Calculated properties

amorphous form of InGaZnO4, In atom (bonded to 5 O; to 6 O without the defect; 2.45 Å from the defect) at an O vacancy (charge 0; the missing O was bonded to 3 In and 1 Ga; nearest metals In at 1.9 Å, In at 2.0 Å, In at 2.5 Å, Ga at 2.5 Å and Ga at 2.9 Å) | LAK on r²SCAN geometries (remark: such values missed their lab check, which had only other elements; a learned potential made the glass) | ¹¹⁵In quadrupolar coupling constant C_Q: -141 MHz